* HfAu2 intermetallic [I4/mmm]: DFT (PBEsol) lowest optical phonon at the zone centre (negative if imaginary) 99.80 cm⁻¹